Task: estimate the r2SCAN hyperfine tensors result for diamond NV⁻ (cap Si, back Si, ε = (0, 0, −1)%, [¹³C] = 1%, [²⁹Si] = 10%).
Answer: nuclear memory count per defect centre 0.503

Q: What does r2SCAN hyperfine tensors give for SV⁰ in 3C-SiC with back Ge, 1.1% ¹³C and 0.56% ²⁹Si?
A: The nuclear memory count per defect centre is 0.213.